Calculated properties

formula; space group; system; functional; remark; result
180° domain wall on the (21-30) plane in wurtzite AlN; -; IDB* inversion domain boundary, kinks every 2½ unit cells, wall step by motion of these kinks, biaxial strain of -2% normal to the c axis; r2SCAN+rVV10; "not checked against measurements; small changes of the gap are unreliable"; "calculated band gap (of a single domain, on the supercell's k-mesh) 5.26 eV; calculated band gap (with the walls, on the supercell's k-mesh) 5.18 eV; valence band edge relative to a single domain's 0.07 eV; conduction band edge relative to a single domain's -0.02 eV"
Ru(0001)-(1×1)-H with H in all fcc hollows; -; "C atom (in C2H3; bonded to H and C, and to 3 Ru of the surface) of reacted C2H2 (turned into C2H3 (with H from the slab, on Ru)), adsorption density 0.99 nm⁻²"; r2SCAN+rVV10; other products may be lower; "bond length C-H 1.14 Å; bond length C-C 1.40 Å; shortest bond length C-Ru (to the surface) 2.01 Å; longest bond length C-Ru (to the surface) 2.30 Å; height above the adsorbate-free surface's top heavy atom 1.6 Å"
bare Pt(111) surface; -; reaction Ru(dmbd)(CO)3 → Ru(dmbd)(CO)2* + CO* (Ru(dmbd)(CO)3 = tricarbonyl(2,3-dimethylbutadiene)ruthenium), 1.07 nm² periodic slab model; r2SCAN+rVV10; its electronic state is in doubt; "Bader charge of the reacting Ru atom at the transition state 0.76 e; Bader charge of the reacting C atom at the transition state 1.04 e"
non-crystalline In-Ga oxide of metal composition In:Ga = 1:1; -; "O atom (bonded to 1 In and 2 Ga; 3.74 Å from the defect) at an O vacancy (charge +2; the missing O was bonded to 4 In; nearest metals In at 2.1 Å, In at 2.2 Å, In at 2.5 Å, In at 2.7 Å and Ga at 3.7 Å)"; HSE06 on r2SCAN geometries; "such values missed their lab check; a learned potential made the glass"; quadrupole coupling C_Q of ¹⁷O 4.68 MHz
amorphous In-Zn oxide (In:Zn = 2:1); -; "In atom (neighbours O at 2.09, 2.11, 2.13 and 2.58 Å; H at 1.88 Å; nearest metal In at 3.37 Å; 1.88 Å from the defect) at an O vacancy holding one H (charge +1; as H on metal; the missing O was bonded to 3 In; nearest metals In at 2.0 Å, In at 2.1 Å, In at 2.8 Å, In at 3.3 Å and In at 3.7 Å)"; LAK ΔSCF on r2SCAN geometries; "not checked against measurements; a learned potential made the glass; without the cell's charged background, about 0.2 eV higher per unit of positive charge"; core-level In 3d binding-energy shift (relative to its element's mean in the defect-free film) 0.51 eV
the reaction Ta(C2H5)Cl4* → Ta(C2H4)Cl4* + H* on Al-terminated Al3Ta(110); -; -; rev-vdW-DF2; this method puts whole depositions too far uphill; reaction energy (each species adsorbed separately) 0.31 eV
zinc-blende cadmium sulphide; -; magnesium on the cadmium site; DD-RSH-CAM; "a charge may not be stable; a further charge may be stable"; "highest stable charge 2 e; lowest stable charge 0.00 e"
aqueous-phase conversion of [Ge(OH)₆]²⁻ to [Ge(C₃H₂O₄)(OH)₄]²⁻ with uptake of one C₃H₄O₄ and release of 2 H₂O; -; ligand, in any protonation state: malonate; ωB97M-V/SMD//B3LYP-D4 with 12 explicit outer waters; "not checked against measurements, and ωB97M-V/SMD's mean absolute error on binding constants is 1.8 log units; a species often fell apart among outer waters"; "log10 of the equilibrium constant at 25 °C 11.7; standard Gibbs energy of reaction at 25 °C -67.1 kJ/mol"
H interstitial in amorphous Ga-Zn-O (Ga:Zn = 2:1); -; 168-atom model no. 3, EF = E_CBM, chemical potential from ½H₂; HISS; "a learned potential made the glass; not checked against measurements; includes a lasting rearrangement of the glass"; formation energy at the most stable site (charge -1, as a hydroxyl beside two trapped electrons) -0.41 eV
low-density amorphous InGaZnO₄ (5.53 g/cm³); -; "O atom (bonded to 2 Ga and 1 Zn; 2.58 Å from the defect) at interstitial H (charge -1; as H on metal; nearest metals Zn at 1.7 Å, Zn at 1.9 Å, Zn at 2.1 Å, Ga at 2.7 Å and Zn at 2.7 Å)"; LAK on r2SCAN geometries; "such values missed their lab check; a learned potential made the glass; usually not the lowest form at this charge"; quadrupole coupling C_Q of ¹⁷O 5.39 MHz
H-transfer step from adsorbed BH₂F to the Rh(111) surface, BH₂F* → BHF* + H*; -; -; optB88-vdW//rev-vdW-DF2; not checked against measurements; reaction energy (each species adsorbed separately) -1.09 eV
2H-WS2; P63/mmc; Ga on W's site, with the pure elements as reservoirs; r2SCAN+rVV10 with HSE06 band edges; "a lower state may be missing; not checked against measurements"; "formation energy with Fermi level in mid gap 4.34 eV; most stable charge with Fermi level in mid gap -1 e"